monoclinic La<sub>6</sub>Sc<sub>2</sub>Mg [C2/m] by r2SCAN => electron occupation of the 5d subshell per lanthanum atom 2.6, centroid of the occupied La 5d PDOS (E<sub>F</sub> = 0) -0.92 eV, electron occupation of the 4f subshell per lanthanum atom 0.1, centroid of the occupied La 4f PDOS (E<sub>F</sub> = 0) -0.57 eV, electron occupation of the 3d subshell per scandium atom 1.6, centroid of the occupied Sc 3d PDOS (E<sub>F</sub> = 0) -0.72 eV
trigonal NaCaBiCl<sub>6</sub> [P-31c] by r2SCAN+rVV10 => electron occupation of the 6s subshell per bismuth atom 2.0, centre of gravity of the occupied Bi 6s states with respect to the top of the valence band -8.57 eV, electron occupation of the 6p subshell per bismuth atom 1.8, electron occupation of the 3p subshell per chlorine atom 5.6, centre of gravity of the occupied Cl 3p states with respect to the top of the valence band -1.45 eV
tetragonal LiGeBO<sub>4</sub> [I-4] by r2SCAN => electron occupation of the 2p subshell per oxygen atom 5.0, centre of gravity of the occupied O 2p states with respect to the top of the valence band -2.42 eV
monoclinic Ag<sub>2</sub>ZrSeS<sub>2</sub> [C2/m] by r2SCAN => electron occupation of the 4d subshell per silver atom 9.8, centre of gravity of the occupied Ag 4d states with respect to the top of the valence band -3.77 eV, electron occupation of the 4d subshell per zirconium atom 2.7, electron occupation of the 4p subshell per selenium atom 4.7, centre of gravity of the occupied Se 4p states with respect to the top of the valence band -2.89 eV, electron occupation of the 3p subshell per sulfur atom 4.7
monoclinic Th₄SiPTe₂ [P2/m, #10] by r2SCAN+rVV10 => electron occupation of the 6d subshell per thorium atom 2.8, electron occupation of the 5f subshell per thorium atom 0.5, centroid of the occupied Th 5f PDOS (E<sub>F</sub> = 0) -1.96 eV, electron occupation of the 3p subshell per silicon atom 2.8, centroid of the occupied Si 3p PDOS (E<sub>F</sub> = 0) -2.21 eV, electron occupation of the 3p subshell per phosphorus atom 3.5
cubic Hf<sub>2</sub>Pd [Fd-3m] by r2SCAN => electron occupation of the 5d subshell per hafnium atom 2.9, centroid of the occupied Hf 5d PDOS (E<sub>F</sub> = 0) -2.12 eV, electron occupation of the 4d subshell per palladium atom 9.1, centroid of the occupied Pd 4d PDOS (E<sub>F</sub> = 0) -4.20 eV
tetragonal Ba<sub>2</sub>Zn<sub>7</sub>Ga [P-4m2] by r2SCAN => electron occupation of the 4p subshell per gallium atom 3.4, centroid of the occupied Ga 4p PDOS (E<sub>F</sub> = 0) -2.30 eV
tetragonal VPt<sub>9</sub>Ga<sub>2</sub> [P4/mmm] by r2SCAN => electron occupation of the 4p subshell per gallium atom 2.1, centroid of the occupied Ga 4p PDOS (E<sub>F</sub> = 0) -5.04 eV
NbCrAl [Amm2] by r2SCAN => electron occupation of the 4d subshell per niobium atom 4.3, centroid of the occupied Nb 4d PDOS (E<sub>F</sub> = 0) -1.84 eV, electron occupation of the 3d subshell per chromium atom 5.1, centroid of the occupied Cr 3d PDOS (E<sub>F</sub> = 0) -2.00 eV, electron occupation of the 3p subshell per aluminum atom 2.3, centroid of the occupied Al 3p PDOS (E<sub>F</sub> = 0) -3.23 eV
La3SiSb [Cmmm] by r2SCAN+rVV10 => electron occupation of the 5s subshell per antimony atom 1.5, centroid of the occupied Sb 5s PDOS (E<sub>F</sub> = 0) -9.17 eV, electron occupation of the 5p subshell per antimony atom 3.6, centroid of the occupied Sb 5p PDOS (E<sub>F</sub> = 0) -2.44 eV
Hf4GaSnC2 [P-6m2] by r2SCAN => electron occupation of the 5d subshell per hafnium atom 2.9, centroid of the occupied Hf 5d PDOS (E<sub>F</sub> = 0) -3.08 eV, electron occupation of the 4s subshell per gallium atom 1.2, centroid of the occupied Ga 4s PDOS (E<sub>F</sub> = 0) -6.04 eV, electron occupation of the 4p subshell per gallium atom 2.2, centroid of the occupied Ga 4p PDOS (E<sub>F</sub> = 0) -2.29 eV
orthorhombic Ni<sub>8</sub>Al<sub>2</sub>As [Immm] by r2SCAN => electron occupation of the 4p subshell per arsenic atom 3.8, centroid of the occupied As 4p PDOS (E<sub>F</sub> = 0) -5.47 eV
cubic Sc<sub>12</sub>Pt<sub>6</sub>Bi [Im-3] by r2SCAN => electron occupation of the 3d subshell per scandium atom 1.8, centroid of the occupied Sc 3d PDOS (E<sub>F</sub> = 0) -1.83 eV, electron occupation of the 5d subshell per platinum atom 9.0, centroid of the occupied Pt 5d PDOS (E<sub>F</sub> = 0) -3.89 eV, electron occupation of the 6s subshell per bismuth atom 1.7, centroid of the occupied Bi 6s PDOS (E<sub>F</sub> = 0) -11.84 eV
orthorhombic EuCO<sub>3</sub> [Pnma] by r2SCAN => electron occupation of the 5d subshell per europium atom 0.7, centre of gravity of the occupied Eu 5d states with respect to the top of the valence band -7.50 eV, electron occupation of the 4f subshell per europium atom 7.0, centre of gravity of the occupied Eu 4f states with respect to the top of the valence band -0.15 eV, electron occupation of the 2p subshell per carbon atom 1.4, centre of gravity of the occupied C 2p states with respect to the top of the valence band -10.35 eV
rhombohedral LaYTeS [R3m] by r2SCAN+rVV10 => electron occupation of the 5d subshell per lanthanum atom 2.2, electron occupation of the 4f subshell per lanthanum atom 0.2, centroid of the occupied La 4f PDOS (E<sub>F</sub> = 0) -2.65 eV, electron occupation of the 4d subshell per yttrium atom 2.1, electron occupation of the 5s subshell per tellurium atom 1.6, centroid of the occupied Te 5s PDOS (E<sub>F</sub> = 0) -12.15 eV
monoclinic La<sub>3</sub>RuGe [Pm] by r2SCAN => electron occupation of the 4s subshell per germanium atom 1.4, centroid of the occupied Ge 4s PDOS (E<sub>F</sub> = 0) -7.96 eV, electron occupation of the 4p subshell per germanium atom 3.0, centroid of the occupied Ge 4p PDOS (E<sub>F</sub> = 0) -1.77 eV
orthorhombic FrAcMnSe<sub>3</sub> [Cmcm] by r2SCAN+rVV10 => electron occupation of the 3d subshell per manganese atom 5.3, centre of gravity of the occupied Mn 3d states with respect to the top of the valence band -2.53 eV, electron occupation of the 6d subshell per actinium atom 1.9, electron occupation of the 5f subshell per actinium atom 0.5, centre of gravity of the occupied Ac 5f states with respect to the top of the valence band -2.27 eV, electron occupation of the 4p subshell per selenium atom 4.8
monoclinic La<sub>3</sub>Au<sub>4</sub>Ge<sub>4</sub> [C2/m] by r2SCAN => electron occupation of the 4s subshell per germanium atom 1.4, centroid of the occupied Ge 4s PDOS (E<sub>F</sub> = 0) -8.80 eV, electron occupation of the 4p subshell per germanium atom 3.1, centroid of the occupied Ge 4p PDOS (E<sub>F</sub> = 0) -2.95 eV
tetragonal La<sub>4</sub>W<sub>3</sub>N<sub>10</sub> [I4/mmm] by r2SCAN => electron occupation of the 2p subshell per nitrogen atom 4.0, centroid of the occupied N 2p PDOS (E<sub>F</sub> = 0) -2.84 eV
V5W2Cr [I4/mmm] by r2SCAN => electron occupation of the 3d subshell per vanadium atom 3.9, centroid of the occupied V 3d PDOS (E<sub>F</sub> = 0) -1.49 eV, electron occupation of the 5d subshell per tungsten atom 5.1, centroid of the occupied W 5d PDOS (E<sub>F</sub> = 0) -2.24 eV, electron occupation of the 3d subshell per chromium atom 5.1, centroid of the occupied Cr 3d PDOS (E<sub>F</sub> = 0) -1.61 eV
hexagonal V<sub>4</sub>C<sub>2</sub>AsS [P-6m2] by r2SCAN => electron occupation of the 3d subshell per vanadium atom 3.9, centroid of the occupied V 3d PDOS (E<sub>F</sub> = 0) -3.13 eV, electron occupation of the 2p subshell per carbon atom 3.3, centroid of the occupied C 2p PDOS (E<sub>F</sub> = 0) -4.70 eV, electron occupation of the 4s subshell per arsenic atom 1.6, centroid of the occupied As 4s PDOS (E<sub>F</sub> = 0) -12.00 eV
tetragonal CsHF<sub>2</sub> by r2SCAN => electron occupation of the 5p subshell per cesium atom 6.0, centre of gravity of the occupied Cs 5p states with respect to the top of the valence band -4.30 eV, electron occupation of the 1s subshell per hydrogen atom 0.3, centre of gravity of the occupied H 1s states with respect to the top of the valence band -4.61 eV, electron occupation of the 2p subshell per fluorine atom 5.7, centre of gravity of the occupied F 2p states with respect to the top of the valence band -0.90 eV
orthorhombic RbNiPu<sub>2</sub>Se<sub>4</sub> [Cmcm] by r2SCAN+rVV10 => electron occupation of the 4p subshell per rubidium atom 6.0, centroid of the occupied Rb 4p PDOS (E<sub>F</sub> = 0) -11.47 eV, electron occupation of the 3d subshell per nickel atom 8.8, centroid of the occupied Ni 3d PDOS (E<sub>F</sub> = 0) -1.87 eV, electron occupation of the 6d subshell per plutonium atom 2.1, electron occupation of the 5f subshell per plutonium atom 5.4
Cs2PoF7 [C2/c] by r2SCAN => electron occupation of the 5p subshell per cesium atom 6.0, centre of gravity of the occupied Cs 5p states with respect to the top of the valence band -5.45 eV, electron occupation of the 6p subshell per polonium atom 1.2, centre of gravity of the occupied Po 6p states with respect to the top of the valence band -4.91 eV, electron occupation of the 2p subshell per fluorine atom 5.6, centre of gravity of the occupied F 2p states with respect to the top of the valence band -2.52 eV